Computed values

trigonal GaAlNSb in #156 by PBE → ρ_calc 5.120 g/cm3, mean distance to the closest neighbouring atom 2.125 angstrom, lattice parameter a 3.164 angstrom, c-axis length 8.697 angstrom, average distance from the Ga site to its 3 nearest neighbors 1.961 angstrom
KCdSb in P4/nmm, -1.5% uniaxial strain along [110] by r²SCAN → V/N 32.0 Å^3/atom
TeSe3 in P4/mmm, +0.8% uniaxial strain along [001] by r²SCAN → lowest zone-center optical phonon frequency (negative if imaginary) 62.61 cm⁻¹
orthorhombic Mg2CdZn2S5 in #44 by r²SCAN → m_e* 0.24 m0